DFT results

cubic AgTeF6 (space group Fm-3m, No. 225), +0.8% biaxial strain parallel to (111) | r2SCAN | frequency of the lowest Γ-point optical mode (negative values denote imaginary frequencies) 29.06 1/cm